Computed values

Q: What does harmonic transition-state theory on rev-vdW-DF2 give for the reaction SiBrI3* → SiI3* + Br* on Si-terminated TaSi2(10-12) (remark: this method missed its lab check on barriers; further bonds break past the saddle)?
A: The 200 °C forward rate constant, log10(k/s⁻¹) is 11.6, the 300 °C forward rate constant, log10(k/s⁻¹) is 11.7, the 400 °C forward rate constant, log10(k/s⁻¹) is 11.8, the lg(k$_{rev}$/s⁻¹) at 300 °C, site-normalised, unit coverages is -1.6 and the log₁₀ of the surface reaction probability per collision from the gas phase at 300 °C is -0.1.